compound, space group, system, functional, remark, result
amorphous Ga2O3, -, "O atom (bonded to 3 Ga; 3.65 Å from the defect) at an O vacancy holding one H (charge -1; as H on metal; the missing O was bonded to 3 Ga; nearest metals Ga at 1.6 Å, Ga at 1.9 Å, Ga at 2.1 Å, Ga at 3.2 Å and Ga at 3.4 Å)", LAK on r²SCAN geometries, such values missed their lab check; a learned potential made the glass; metals trap two of the electrons, ¹⁷O quadrupole coupling constant (C_Q) 5.35 MHz
amorphous In-Ga oxide (In:Ga = 1:2), -, "Ga atom (with a share of the trapped electrons; neighbours O at 1.87, 1.95 and 1.97 Å; nearest metal Ga at 2.42 Å; 1.6 Å from the defect) at an O vacancy (charge 0; the missing O was bonded to 3 Ga; nearest metals Ga at 1.4 Å, Ga at 1.6 Å, Ga at 2.3 Å, In at 3.2 Å and In at 3.7 Å)", HSE06 ΔSCF on r²SCAN geometries, not checked against measurements; a learned potential made the glass; includes a lasting rearrangement of the glass, Ga 2p XPS binding energy shift vs. the mean over Ga atoms in the defect-free film -0.22 eV
cubic BAs, -, "As_B-C_As associate, in its lowest form at each charge", DD-r²SCAN, not checked against measurements, "lowest of the three principal elastic dipole components, charge -1, Fermi level pinned to the VBM (positive = lattice dilation) -4.7 eV; intermediate principal component of the defect elastic dipole in charge state -1, Fermi energy at the valence-band maximum, positive for a defect that expands the host -4.7 eV; maximum eigenvalue of the elastic dipole tensor Pij for q = -1 and EF = E_VBM (positive = expansive) 12.7 eV"
TiAlN2, I41/amd, "Cd migration by the vacancy mechanism, an ordered alloy, on N's site, paired with a vacancy of N", optB86b-vdW on r²SCAN geometries, the same calculation in r2SCAN missed its lab check; diffusion in real samples may be far faster, Q with thermal equilibrium vacancies (relative to N2) 6.23 eV
α-cristobalite SiO2(101) surface with a single-silanol density of 4.9 nm⁻², -, "reaction O-Mn(iPr-amd)* + HCOOH → O-Mn(O2CH)* + HiPr-amd (co-reactant's ligand exchange; following O-H* + Mn(iPr-amd)2 → O-Mn(iPr-amd)* + HiPr-amd; the grafted Mn is bonded to one O and one OH of the surface; iPr-amd = N,N'-diisopropylacetamidinato), 1.63 nm² cell", rev-vdW-DF2//r²SCAN+rVV10, not checked against measurements, "adsorption energy before reaction (negative if bound) -0.60 eV; energy of reaction between isolated reactants and isolated products -0.07 eV; energy of reaction from isolated reactants to isolated products, at the best site identified -0.13 eV; ΔE_rxn from the separated reactants to the adsorbed products, prior to desorption -1.63 eV; energy cost of desorbing the gaseous product from the surface 1.57 eV"
"InN (10-10) surface, otherwise clean", -, "reaction Cl* + H* → HCl(g) (recombinative desorption) at two top atoms that face each other across a trough (In-Cl and N-H), 1.61 nm² cell", rev-vdW-DF2//r²SCAN+rVV10, not checked against measurements, reaction energy to the separated products 2.84 eV
ZrSiO4, "I41/amd, no. 141", "Y_Zr-Y_Zr associate, in its lowest form at each charge", HSEsol, the pair may not be bound; not checked against measurements, "Ω_rel for q = -2 with EF at the valence-band maximum 17.0 Å^3; relaxation volume in charge state -2 with the Fermi level at the conduction band minimum 8.9 Å^3; dE_f/dε_∥ ((001) biaxial strain, tension positive, charge state -2, EF = E_VBM) -319 meV/%; ∂E_form/∂ε for [100] uniaxial loading with free lateral relaxation, tensile strain positive, charge -2, Fermi energy at the VBM -151 meV/%"
the reaction Al(CH3CH(CH2)CH3)2Cl* → Al(CH3CH(CH2)CH3)Cl* + CH3CH(CH2)CH3* on Al-terminated D023-ZrAl3(110), -, -, harmonic transition-state theory on r²SCAN+rVV10//rev-vdW-DF2, "the same calculation in rev-vdW-DF2 missed its lab check on barriers; no saddle, as the path falls straight to the products", "log₁₀ of the forward rate constant kf (s⁻¹) at 200 °C 13.0; log₁₀ of the forward rate constant kf (s⁻¹) at 300 °C 13.0; log₁₀ of the forward rate constant kf (s⁻¹) at 400 °C 12.9; log10 kb (s⁻¹ per site, unit coverages) at 300 °C 10.3; reactive sticking coefficient at 300 °C (log10) 0.0"
amorphous In-Ga mixed oxide with a molar In-to-Ga ratio of 1:1, -, "In atom (bonded to 5 O at 2.04 to 2.42 Å), defect-free, quenched sample 5", LAK on r²SCAN geometries, "such values missed their lab check, which had only other elements; a learned potential made the glass", C_Q(¹¹⁵In) -357 MHz
cubic ZnS, -, "S_Zn, charge 0, atom: Zn with 4 S at 2.25 to 2.37 Å, 4.5 Å from the defect", PBEsol ΔSCF on r²SCAN geometries, "such values missed their lab check, which had only other elements", ΔEB(Zn 2p) relative to the perfect crystal -0.29 eV
zinc blende ZnTe, -, "Mg_Zn, neutral, 1e20 defects/cm³", PBEsol (partly with r²SCAN force constants) + T-matrix and Boltzmann transport, the same calculation in r2SCAN missed its lab check; the change in the bonds probably reaches beyond the atoms calculated, lattice thermal conductivity at room temperature with defect scattering from the mass difference only 20.5 W/(m·K); lattice thermal conductivity κL at room temperature including only the force-constant perturbation of the defect 17.7 W/(m·K)
Al7BN8, "Cm, no. 8", "Fe_B, an ordered alloy", r²SCAN with HSE06 band edges, this method missed its lab check on levels, "zero-phonon energy for hole capture at a centre of charge -1 3.24 eV; relaxation energy E_rel (hole capture, initial charge -1) 0.66 eV; average vibrational quantum for hole capture by a center of charge -1 84 meV; Huang–Rhys factor (lower bound) for hole capture in the -1 charge state 7.9; classical barrier for nonradiative hole capture in charge state -1 2.52 eV; emission bandwidth at room temperature for hole capture by a center of charge -1 0.57 eV"
amorphous Ga-Zn mixed oxide with a molar Ga-to-Zn ratio of 1:5, -, "Zn atom (neighbours O at 1.91, 1.95 and 1.99 Å; H at 1.78 Å; nearest metal Zn at 2.88 Å; 1.78 Å from the defect) at an O vacancy holding one H (charge +1; as H on metal; the missing O was bonded to 4 Zn; nearest metals Zn at 1.6 Å, Zn at 2.0 Å, Zn at 2.1 Å, Zn at 2.9 Å and Zn at 3.5 Å)", LAK on r²SCAN geometries, such values missed their lab check; a learned potential made the glass, C_Q(⁶⁷Zn) -16.0 MHz; EFG tensor asymmetry 0.82
aniline adsorbate on the otherwise clean IrO2(110) surface, -, "coverage 0.83 per nm², intact", vdW-DF2, the thin slab distorts, shortest bond length between an N atom of the adsorbate and an Ir atom of the surface 2.21 Å
bare monoclinic ZrO2(-111), -, "W atom (bonded to 6 F, and to O of the surface) of intact adsorbed WF6, coverage 0.75 per nm²", r²SCAN ΔSCF on r²SCAN+rVV10 geometries, "its lab check passed, but had no case like this; its calibration, in a metal, may not carry over; at best metastable, as a reacted form is lower; less sure, as electrons probably drifted into a level that the hole pulls down; functionals disagree widely; less sure for a transition metal in a compound", "W 4f7/2 core-level binding energy (CLBE, from the surface's pre-adsorption vacuum level, aligned to one measured peak) 42.68 eV"
hydroxylated (001)-oriented monoclinic HfO2 surface with 7.6 × 10¹⁴ bridging OH/cm², -, "band of the O-H stretch of OH bonded to two Hf (one mode per cell) at the reacting site before the step O-H* + O-MoO2Cl* → (O)2MoO2* + HCl (earlier: MoO2Cl2 binds at O-H and loses Cl as HCl), 1.1 nm² cell", rev-vdW-DF2, not checked against measurements, IR intensity per cell with the field normal to the surface 28 km/mol